PbFe2BaO6 [P4/mmm] by PBEsol => formation enthalpy -1.63 eV per atom
Bi2Te2Se, 2D slab, isotropic in-plane strain of +0.8% by PBE0@PBE => electron affinity (EA) 4.22 eV
Mn8MgO13 [R-3] by PBE+U => magnetization M 1.46 μB/atom
Cu3PSb [P-6m2], at a pressure of 5 GPa by PET-OMat-S (machine-learned potential) => atomic volume 17.9 A^3/atom
ZrS2 [P-3m1] by LDA => atomic volume 20.9 A^3/atom
Ti3CN2 [P2_1/m], -3% (001) biaxial strain by GFN1-xTB (tight binding) => strain-induced change in total energy 23.88 meV atom⁻¹, ⟨σ∥⟩ (tension positive) -14.53 GPa
hexagonal CrSi2, under uniaxial strain of -1.2% in the [0001] direction by r²SCAN => computed band gap Eg 0.56 eV [measured: unstrained CrSi2 (P6222): band gap = 0.34 eV (300 K, bulk sample)]
Ti2ZrBa3O9 [P4mm], at a pressure of 10 GPa by vdW-DF2 => mh* (harmonic average over directions) 1.234 m₀